Calculated properties

When the aqueous cleavage of the Si-Si bond of SiH(SiH3)2-SiH3 (a cluster model of silicon) by water (3 further explicit waters, in pure water, direct path with no adduct) is calculated with ωB97M-V/C-PCM//B3LYP-D4 (remark: this method missed its lab check; in ωB97M-V/SMD it lies below a neighboring minimum, so is no barrier from that side), the Gibbs energy of the second transition state relative to the separated reactants (2 H transfers, 25 °C) is 140.3 kJ/mol. When wurtzite GaN with Sc on 33.3% of the cation sites, with the dopants filling whole columns along c (stress-free, Ga32Sc16N48 cell, uniform polarization reversal through the layered hexagonal structure) is calculated with DFT-PBEsol (remark: not checked against measurements), the switching barrier is 192.1 meV per formula unit and the energy of the reversed state relative to the start, with the dopants left in place is -0.1 meV per formula unit. We ran RPBE on an ordered alloy formed by replacing 1 out of every 8 Al atoms with Ca in AlN (space group #186) (wurtzite structure, neutral Al7CaN8 cell of symmetry Cm, in tension along [0001], other stresses relaxed) (remark: the cell distorts with no load, and only one orientation of that was followed) and found that its true tensile stress (at 11.2% tensile strain) is 24.4 GPa and its true tensile stress (at 11.9% tensile strain) is 24.5 GPa. We ran transition-state theory on optB88-vdW//r2SCAN+rVV10 on Mo(CO)6 adsorbed on a full inhibitor layer of bis(dimethylamino)dimethylsilane (bound by SiMe2(NMe2)2 + H* → SiC4H12N* + C2H7N; 1.8 per nm²) on amorphous Al$_{2}$O$_{3}$ surface with an OH density of 7.2 nm⁻² (at a gas pressure of 10 Pa, in a 1.11 nm² simulation cell) (remark: not checked against measurements; one patch of a glass that a learned potential made; the slab has a lower form; with estimated vibrations) and found that its log10 of the equilibrium fractional coverage by the intact molecule, ignoring reactions (250 °C) is -6.5. We ran HISS on V_C near SiO$_{2}$/4H-SiC on the polar (0001) and (000-1) faces (SiO$_{2}$ on C-face 4H-SiC(000-1), interface 2, 5.8 Å deep in the 4H-SiC, site with 4 Si neighbours) (remark: one site in one model; a metastable level in HSE06; the same calculation in HSE06 missed its lab check) and found that its transition level above valence band of 4H-SiC (0/-1) is 3.18 eV and its transition level above valence band of 4H-SiC (-1/-2) is 3.05 eV. We ran HSE06 ΔSCF on r2SCAN+rVV10 geometries on a C atom (in C3H9Si; bonded to 3 H and Si; one of 3 alike) of the adsorbed product of the step N-H* + SiMe3(NMe2) → N-SiMe3* + HNMe2 on α-cristobalite SiO$_{2}$(101) slab carrying 4.9 NH$_{2}$ per nm² of surface (at a coverage of 0.61/nm²) (remark: not checked against measurements; one of several forms of this termination; the surface is metastable, as it has a lower form; the product may have lower forms) and found that its core-level C 1s binding-energy shift (relative to C bonded to 3 H and Si in gaseous SiMe3(NMe2)) is -1.11 eV. When gaseous BF(OH)2 (name: fluorodihydroxyborane) is calculated with binary-encounter-Bethe (BEB) theory on Hartree-Fock orbitals with an ωB97M-V threshold (remark: not checked against measurements), the peak total electron-impact ionization cross section is 5.66 Å² and the electron energy at the peak of the ionization cross section is 106 eV. We ran DFT-r2SCAN on a suspended (001)-oriented film, 0.59 nm in thickness, of NbAs (space group #109) (4 atomic layers thick, inequivalent surfaces, Nb-terminated top covered by an ordered nitrogen overlayer at 8.3 atoms nm⁻², T = 300 K, current ∥ the less conductive in-plane ⟨100⟩ axis) (remark: not checked against measurements) and found that its ballistic conductance per width (Fermi level shifted by -0.2 eV) is 5.16 G₀/nm, its ballistic conductance per width (Fermi level shifted by -0.1 eV) is 5.95 G₀/nm, its ballistic conductance per width (Fermi level shifted by +0.1 eV) is 3.92 G₀/nm and its ballistic conductance per width (Fermi level shifted by +0.2 eV) is 3.33 G₀/nm.